With LDA, we obtain for titania in #227 a ρ_calc of 1.869 g/cm3, an average distance from each atom to its closest neighbor of 1.793 Å, an a-axis lattice constant of 8.280 Å and an average Ti-site bond length (4 nearest neighbors) of 1.793 Å. In the lab, TiO2 (rutile, P42/mnm) shows a density of 4.25 g/cm³ (synthetic).
With PBE, we obtain for cubic perovskite potassium magnesium trifluoride in #221 (+2.4% biaxial strain in the (001) plane) a ρ_calc of 2.920 g/cm3, an average distance from each atom to its closest neighbor of 2.201 Å, a shortest Mg–X distance (X in the first shell) of 1.994 Å, a distance from magnesium to the furthest atom in its first coordination sphere of 2.072 Å and a relative change in the (001) interplanar spacing of -1.415 %. When unstrained KMgF3 (Pm-3m) is measured, the density is 3.2 g/cm³.